Simulation summary

hexagonal LuPt2Sn in P6_3/mmc by PBE -> average volume per atom 20 Å³/atom